Computed values

When the recoil ejection of SiF from the surface of Si(111), with one H on each top Si atom, then modified (H replaced by F: 7.8 per nm²) (kick along the outward normal to the group SiF as a whole, which has 3 Si-Si bonds to the surface and whose Si lies 1.61 Å below the highest atom, 1.15 nm² cell at 0 K, one trajectory after a recoil of 7.607 eV) is calculated with r²SCAN molecular dynamics, the maximum pull-back force F_max(SiF) is 4.63 eV/Å, the outward normal displacement Δz of SiF at the force maximum is 1.11 Å, the SiF desorption angle, measured from the normal as it comes clear is 1 °, the in-plane translational energy of SiF on leaving the surface is 0.00 eV, the kinetic energy of SiF in its center-of-mass frame as it clears the surface is 0.02 eV and the kinetic energy of the substrate when the SiF group clears the surface is 0.61 eV.